First-principles data

* HfZr5N5 (C2/m), dilute limit of Y doping: r2SCAN Y solution enthalpy -0.23 eV, solution energy of Y at the solubility limit 0.09 eV, relaxation volume of the Y solute 5.5 Å3
* Nb2C (P-3m1), dilute limit of Y doping: r2SCAN Y solution enthalpy 1.39 eV, solution energy of Y at the solubility limit 1.39 eV, relaxation volume of the Y solute 7.3 Å3
* Hf3Zr2N4 (C2/m), dilute limit of Y doping: r2SCAN Y solution enthalpy -0.02 eV, solution energy of Y at the solubility limit 0.21 eV, relaxation volume of the Y solute 5.4 Å3
* W3Mo (Fm-3m), dilute limit of Y doping: r2SCAN Y solution enthalpy 2.00 eV, solution energy of Y at the solubility limit 2.00 eV, relaxation volume of the Y solute 6.7 Å3, Y–vacancy binding energy 0.60 eV